With HSE, we obtain for trigonal silver(I) phosphate [P-3m1] (+0.5% strain applied along the [11-20] axis) a calculated energy band gap of 1.69 eV. With EAM (force field), we obtain for rhombohedral Cu4W [R-3m] (remark: without LO-TO splitting) a highest optical phonon frequency at Γ of 244 1/cm. Calculations on tetragonal Co3HfZn2 [P4/mmm] with PET-OMat-S (machine-learned potential) (remark: without LO-TO splitting) yield a highest optical phonon frequency at Γ of 233 1/cm. Calculations on rhombohedral TaW6 [R-3m] with r2SCAN+D3(BJ)-ATM yield an average volume per atom of 16.1 Å3/atom.